First-principles data

monoclinic Ba1 S4 W1 [P2₁/c, monoclinic], (011) surface plane, S termination above S, Ba, W and S
functional: r²SCAN+rVV10
surface energy σ: 0.26 J/m²